First-principles data

At the r2SCAN+rVV10 level, Na3C6(BH4) (P-3m1) (no spin) shows an average volume per atom of 12 Å3/atom.